First-principles data

Calculations on Co12Si18C (P31m, no. 157) (no spin) with r2SCAN yield a volume of 12.2 A^3/atom.